Simulation summary

## monoclinic HfO2 [P21/c], Ag-for-Hf substitution (AgHf), total magnetic moment 0 μB for q = -1 and 1 μB for q = -2
HISS results
remark: the host also self-traps holes; such values missed their lab check
emission FWHM at 0 K for hole capture in charge state -2: 0.51 eV

## 4H-SiC [P63mc], Nb on Si's site, on the quasi-cubic site of Si, net spin 0 μB at charge +1 and 1 μB at charge 0
DFT-r2SCAN results
remark: such values missed their lab check
free-to-bound emission linewidth at 0 K (electron capture in charge state +1): 0.32 eV
emission FWHM at 0 K for hole capture in charge state 0: 0.35 eV

## beta-Si3N4 [P63/m], N on the Si site (NSi), total magnetic moment 1 μB for q = 0 and 0 μB for q = -1, metastable configuration at q = -1
DFT-HSE06 results
remark: such values missed their lab check
free-to-bound emission linewidth at 0 K (electron capture in charge state 0): 0.52 eV
emission FWHM at 0 K for hole capture in charge state -1: 0.53 eV

## diamond cubic Si, complex formed by Fe at an interstitial site and H at an interstitial site (Fe_{i}–H_{i}), total magnetic moment 2 μB for q = +1 and 3 μB for q = 0, metastable configuration at q = +1
DD-r2SCAN results
remark: such values missed their lab check
free-to-bound emission linewidth at 0 K (electron capture in charge state +1): 0.10 eV